Calculated properties

Mg4YAg(001) (Pmma), t_film = 22.9 Å by PBEsol → density of states within about 0.2 eV of the Fermi level 0.598 states/eV per atom
InGa2B2P5(11-20) (R3m), t_film = 3.6 Å by HSE06 → computed smallest direct gap 2.329 eV
In3S4 (I4_1/amd), Fe dopant on an In site (Fe(In)) (4-fold site), 1 in every 12 substituted by r2SCAN → lattice constant a 7.719 Å, lattice constant c 10.89 Å, mean distance from the doped site to its 4 nearest neighbours 2.376 Å, change in volume per atom -3.733 %
Mn5B2Ga (I4/mcm) by r2SCAN → magnetic moment 1.29 μB per atom
strontium gallate (Fd-3m) by PBEsol → static dielectric constant 12.7; vs experiment: SrGa2O4 (P21/c): static permittivity 9.2 (ceramic, microwave frequency, sintered at 1275 C)
Zr2NiP2 (P63/mmc), (10-10) surface, 13.0 Å film by SevenNet-0 (machine-learned potential) → surface energy 1.73 J/m²
Re2SSe2Te (P-1), nanosheet, 1-layer-thick film by r2SCAN+D3(BJ) (remark: doubtful) → electron effective mass 3.91 electron masses
Fe3PtPdNi7 (Pmm2), neutral Pd antisite on the Fe site (Pd(Fe)) (next to 10 Ni and 2 Pt), 48-atom simulation cell by r2SCAN → mean outward shift of the defect site's first shell of neighbours 0.053 Å, largest shift of a host atom 0.073 Å
W3VS7Se (Pm), neutral missing S atom (Va(S)) (site 2 of 7), 24-atom simulation cell by PBEsol+DMFT → largest lasting moment of a d shell in the paramagnet 0.267 μB, largest instantaneous moment of a d shell 1.803 μB
NbV5W4(101) (P4/mmm), t_film = 12.0 Å by N12 → density of states within about 0.2 eV of the Fermi level 0.999 states/eV per atom
TaPt3Ni(001) (C2/c), t_film = 8.9 Å by HSE12s (remark: doubtful: it includes the strain energy of another functional's geometry) → surface energy 2.19 J/m²
Cr5Ir(110) (P4/mmm), t_film = 6.0 Å by PBEsol+DMFT → computed band gap 0.00 eV